{"formula": "YbPdAs", "sg": "P6_3/mmc", "xc": "r2SCAN", "largest atomic moment [μB]": 0.38, "magnetisation [T]": 0.00, "size of the spin polarisation at Fermi level [%]": 0.0, "lead of parallel spins over the best other order [meV per magnetic atom]": -4.1}
{"formula": "Hf2Zr2Al3", "sg": "P6/mmm", "xc": "r2SCAN", "density [g/cm³]": 7.61, "energy above competing phases [meV/atom]": -11, "cohesive energy [eV/atom]": 5.47, "states at Fermi level [per eV per atom]": 0.37}